We ran HSE06 on a V<sub>Al</sub><sup>×</sup> center (site 5 of 5) in Al9 Cu4 Pt2 (space group No. 146) (30-atom cell, from the pure elements) (remark: doubtful: it includes the strain energy of another functional's geometry) and found that its defect formation enthalpy ΔH<sub>f</sub> is 1.3 eV.
When a Sb<sub>i</sub><sup>×</sup> center in ordered GaP<sub>0.25</sub>As<sub>0.375</sub>Sb<sub>0.375</sub> (space group No. 156) (48-atom cell, from the pure elements) is calculated with LDA (remark: doubtful: it includes the strain energy of another functional's geometry), the defect formation enthalpy ΔH<sub>f</sub> is 2.9 eV.
We ran MS0 on a Vac<sub>V</sub><sup>×</sup> center in Al1 Cr4 V1 (space group No. 216) (24-atom cell, from the pure elements) and found that its defect formation enthalpy ΔH<sub>f</sub> is 4.8 eV.
We ran LDA on a V<sub>Al</sub><sup>×</sup> center (site 3 of 3) in Al3 Ga3 P4 Sb2 (space group No. 8) (36-atom cell, from the pure elements) (remark: doubtful: it includes the strain energy of another functional's geometry) and found that its defect formation enthalpy ΔH<sub>f</sub> is 3.1 eV.